[HSE06] ZnIn2Se3 [R3m]: theoretical least direct gap = 1.21 eV, theoretical band gap with spin-orbit coupling = 1.15 eV
[r2SCAN] hexagonal NiGe [P-62m]: formation energy = -0.17 eV per atom
[r2SCAN] La3Al4O7 [C2/m]: formation energy = -2.89 eV per atom
[HSE06] rhombohedral BeBPS [R3m]: theoretical band gap = 2.67 eV
[r2SCAN+U] orthorhombic SrV2O4 [C2221]: formation energy = -2.72 eV per atom
[PBE0] rhombohedral ZnPd3O7 [R-3]: theoretical least direct gap = 3.70 eV, density = 6.38 g/cm³, energy above competing phases = 105 meV/atom
[r2SCAN with the coupling to phonons] NaIn4Se5 [I4/m]: Sommerfeld coefficient γ in r2SCAN = 14.47 mJ/(mol K²)
[r2SCAN+rVV10] Ir2AlGe2 [P3m1]: least Grüneisen parameter of a zone-centre line above 50 cm⁻¹ = 1.72, highest zone-centre line's Grüneisen parameter = 2.09, highest Raman-active line's slope with pressure = 3.44 cm⁻¹ per GPa, highest zone-centre line's slope with pressure = 3.44 cm⁻¹ per GPa, highest vibration at Γ, without the longitudinal shift = 320 cm⁻¹, bulk modulus under hydrostatic pressure = 195 GPa